DFT results

With r2SCAN+rVV10, we obtain for dirubidium chromium tetrachloride [P21/c] a magnetization M of 0.00 Bohr magnetons per atom.
With r2SCAN+D4, we obtain for Hf(OH)N [Pnma] a magnetization M of 0.00 Bohr magnetons per atom.
With r²SCAN, we obtain for UNb3 [Fm-3m] a magnetization M of 0.00 Bohr magnetons per atom.
Calculations on PmAu5Zn [P42/mmc] with r²SCAN (remark: 4f moments left out) yield a magnetization M of 0.00 Bohr magnetons per atom.
Calculations on BaLu2O4 [Cmcm] with HSE06 yield a magnetization M of 0.00 Bohr magnetons per atom.
With r²SCAN, we obtain for CsYMgF6 [Imma] a magnetization M of 0.00 Bohr magnetons per atom.
With PBE, we obtain for TaFe4Ge2 [R3m] a magnetization M of 0.43 Bohr magnetons per atom.
With r²SCAN, we obtain for Li3Cu3V2O8 [P1] a magnetization M of 0.00 Bohr magnetons per atom.
Calculations on SrAs2O6 [P-31m] with PBE yield a magnetization M of 0.00 Bohr magnetons per atom.
Calculations on Ni2Be2Si [P3m1] with PBEsol yield a magnetization M of 0.00 Bohr magnetons per atom.
With r²SCAN, we obtain for LaAu5O8 [I-4] a magnetization M of 0.00 Bohr magnetons per atom.
In the lab, MnB (FeB type, Pnma) shows a saturation moment per atom of 0.915 μB. Calculations on manganese monoboride [Pnma] with PBE yield a magnetization M of 0.89 Bohr magnetons per atom.